Within RPBE, the (110) facet of TbIrSb (space group F-43m) is found to have a dissociative chemisorption energy of CH₄ with fragments on neighbouring sites at the RPBE level of 0.31 eV.

The (013) surface of MgPdPt (space group Pnma) was studied in RPBE, where its dissociative chemisorption energy of CH₄ with fragments on neighbouring sites at the RPBE level equals 0.53 eV.